DFT results

## bond-breaking step CO2* → CO* + O* on oxygen-precovered molybdenum (110), 6.2 O nm⁻², 1.12 nm² cell
harmonic transition-state theory on r²SCAN+rVV10//rev-vdW-DF2 results
remark: the same calculation in rev-vdW-DF2 missed its lab check on clean surfaces' barriers; the layer rearranges into a higher form than its reference, and a lower one may exist; any barrier to entering the layer is left out
log10 of the reactive sticking coefficient at 300 °C, neglecting site blocking by the layer: 0.0